Simulation summary

When Mg2InPN4 in Pmn21 is calculated with r2SCAN with HSE06 band edges, the Fermi-level limit for hole doping measured upward from the top of the valence band is 1.07 eV and the n-type doping limit below the CBM is 0.27 eV.
We ran r2SCAN with HSE06 band edges on Cu4SiP8 in I41/a, tetragonal and found that its Fermi-level limit for hole doping measured upward from the top of the valence band is 0.19 eV and its n-type doping limit below the CBM is 0.43 eV.
When MgTe2O5 in Pbcn, orthorhombic is calculated with r2SCAN with HSE06 band edges, the Fermi-level limit for hole doping measured upward from the top of the valence band is 0.19 eV and the n-type doping limit below the CBM is 1.19 eV.
When Mg2GeSiN4 in Pmn21 is calculated with r2SCAN with HSE06 band edges, the Fermi-level limit for hole doping measured upward from the top of the valence band is 0.95 eV and the n-type doping limit below the CBM is 1.05 eV.
We ran r2SCAN+rVV10 with HSE06 band edges on PNF2 in Cmc21, orthorhombic (remark: only lower bounds) and found that its Fermi-level limit for hole doping measured upward from the top of the valence band is 0.97 eV and its n-type doping limit below the CBM is 1.94 eV.
When Ag2(NO3)Br in Pnma, orthorhombic is calculated with r2SCAN with HSE06 band edges (remark: only lower bounds; By its imaginary polar vibration the perfect crystal would distort at 0 K, and these numbers are for the undistorted form), the Fermi-level limit for hole doping measured upward from the top of the valence band is 0.30 eV and the n-type doping limit below the CBM is 1.74 eV.
We ran r2SCAN+rVV10 with HSE06 band edges on MgHg2S3 in Cmc21, orthorhombic (remark: only lower bounds) and found that its Fermi-level limit for hole doping measured upward from the top of the valence band is 0.21 eV and its n-type doping limit below the CBM is -0.29 eV.
We ran r2SCAN with HSE06 band edges on zinc metavanadate in Pbcn, orthorhombic and found that its Fermi-level limit for hole doping measured upward from the top of the valence band is 1.93 eV and its n-type doping limit below the CBM is 0.51 eV.
We ran r2SCAN with HSE06 band edges on LiCa2C3H in P4/mbm, tetragonal and found that its Fermi-level limit for hole doping measured upward from the top of the valence band is 0.02 eV and its n-type doping limit below the CBM is 0.36 eV.
When CaMg2Bi2 in P-3m1, trigonal is calculated with r2SCAN+rVV10 with HSE06 band edges, the Fermi-level limit for hole doping measured upward from the top of the valence band is -0.53 eV and the n-type doping limit below the CBM is -0.06 eV.
When strontium dialuminate in C2/c, monoclinic is calculated with r2SCAN with HSE06 band edges (remark: only lower bounds), the Fermi-level limit for hole doping measured upward from the top of the valence band is 0.59 eV and the n-type doping limit below the CBM is -0.36 eV.
When wurtzite gallium mononitride is calculated with r2SCAN with HSE06 band edges, the Fermi-level limit for hole doping measured upward from the top of the valence band is 0.14 eV and the n-type doping limit below the CBM is -1.20 eV.
When zinc oxysulphate in P21/m, monoclinic is calculated with r2SCAN with HSE06 band edges (remark: only lower bounds), the Fermi-level limit for hole doping measured upward from the top of the valence band is 1.46 eV and the n-type doping limit below the CBM is 1.71 eV.
We ran r2SCAN with HSE06 band edges on Bi3In5S12 in C2/m, monoclinic and found that its Fermi-level limit for hole doping measured upward from the top of the valence band is 0.97 eV and its n-type doping limit below the CBM is 0.37 eV.
When Lu2ZrO5 in Cmcm is calculated with r2SCAN with HSE06 band edges, the Fermi-level limit for hole doping measured upward from the top of the valence band is 2.10 eV and the n-type doping limit below the CBM is 0.85 eV.
We ran r2SCAN with HSE06 band edges on perovskite YGaO3 in Pnma and found that its Fermi-level limit for hole doping measured upward from the top of the valence band is 1.13 eV and its n-type doping limit below the CBM is 1.21 eV.
We ran r2SCAN with HSE06 band edges on CNAS (Ca3Al3NbSi2O14) and found that its Fermi-level limit for hole doping measured upward from the top of the valence band is 1.92 eV.
When Ag3Sn2Si3P6 in I-43m, cubic is calculated with r2SCAN with HSE06 band edges, the Fermi-level limit for hole doping measured upward from the top of the valence band is -1.06 eV and the n-type doping limit below the CBM is 0.34 eV.
When 4H-aluminium nitride is calculated with r2SCAN with HSE06 band edges, the Fermi-level limit for hole doping measured upward from the top of the valence band is 0.35 eV and the n-type doping limit below the CBM is -0.72 eV.
We ran r2SCAN+rVV10 with HSE06 band edges on ordered Hg0.5Cd0.5Te in Pmn21, orthorhombic and found that its Fermi-level limit for hole doping measured upward from the top of the valence band is -0.43 eV and its n-type doping limit below the CBM is -0.34 eV.
We ran r2SCAN+rVV10 with HSE06 band edges on tetradymite-type Bi2Te2Se in R-3m and found that its Fermi-level limit for hole doping measured upward from the top of the valence band is -0.09 eV and its n-type doping limit below the CBM is -0.24 eV.
When SrCuSb in P63/mmc, hexagonal is calculated with r2SCAN+rVV10 with HSE06 band edges, the Fermi-level limit for hole doping measured upward from the top of the valence band is -2.18 eV and the n-type doping limit below the CBM is 0.33 eV.
We ran r2SCAN with HSE06 band edges on BaV8O21 in P-1, triclinic and found that its Fermi-level limit for hole doping measured upward from the top of the valence band is 2.16 eV.
We ran r2SCAN+rVV10 with HSE06 band edges on ordered Cs0.4Rb0.6Br in C2/m, monoclinic (remark: only lower bounds) and found that its Fermi-level limit for hole doping measured upward from the top of the valence band is 0.85 eV.
When gamma-Ca2SiO4 in Pnma is calculated with r2SCAN with HSE06 band edges (remark: only lower bounds), the Fermi-level limit for hole doping measured upward from the top of the valence band is 0.61 eV and the n-type doping limit below the CBM is 0.00 eV.
We ran r2SCAN with HSE06 band edges on CuGa2AsSe2 in I-4m2, tetragonal and found that its Fermi-level limit for hole doping measured upward from the top of the valence band is -0.14 eV and its n-type doping limit below the CBM is 0.00 eV.
We ran r2SCAN with HSE06 band edges on Ag3BiCd2O6 in C2/m, monoclinic and found that its Fermi-level limit for hole doping measured upward from the top of the valence band is 0.87 eV and its n-type doping limit below the CBM is -1.54 eV.
When CaBi2HfO6 in R3, rhombohedral is calculated with r2SCAN with HSE06 band edges, the Fermi-level limit for hole doping measured upward from the top of the valence band is 1.51 eV and the n-type doping limit below the CBM is 1.90 eV.
When K3Na2SnP3 in Cmce is calculated with r2SCAN+rVV10 with HSE06 band edges, the Fermi-level limit for hole doping measured upward from the top of the valence band is 0.16 eV and the n-type doping limit below the CBM is -0.17 eV.
When barium diselenide in C2/c, monoclinic is calculated with r2SCAN+rVV10 with HSE06 band edges, the Fermi-level limit for hole doping measured upward from the top of the valence band is -0.31 eV and the n-type doping limit below the CBM is 0.15 eV.
We ran r2SCAN with HSE06 band edges on NaRhZrO4 in Imma and found that its Fermi-level limit for hole doping measured upward from the top of the valence band is 0.70 eV and its n-type doping limit below the CBM is 1.71 eV.
When Sr3B2S6 in C2/c, monoclinic is calculated with r2SCAN with HSE06 band edges (remark: only lower bounds), the Fermi-level limit for hole doping measured upward from the top of the valence band is -0.24 eV and the n-type doping limit below the CBM is 1.12 eV.